Compound & Case & Functional & Remark & IR intensity per cell from the dynamic dipole normal to the surface [km/mol] \\
\hline
NH$_2$/H-terminated Si(100)-(2×1) (one of each per dimer, all NH$_2$ on the same side of the dimer row) & band of the scissor of NH2 bonded to Si (4 modes per cell) at the reacting site before the step N-H* + HfCl4 → N-HfCl3* + HCl, in-plane cell area of 1.2 nm² & r²SCAN+rVV10 & not checked against measurements; this method's intensities are noisy on Si and Ge, and weak ones by twofold or more & 42 \\
α-cristobalite SiO$_2$(101) surface with 4.9 single silanol groups per nm² & band of the bend of OH bonded to Si (mixed with the Si-O stretch of OH bonded to Si; the higher in wavenumber of 2 such; one mode per cell) at the reacting site after the step O-H* + SiH2I2 → O-SiH2I* + HI, in-plane cell area of 1.6 nm² & r²SCAN+rVV10 & not checked against measurements; the product may have lower forms & 170 \\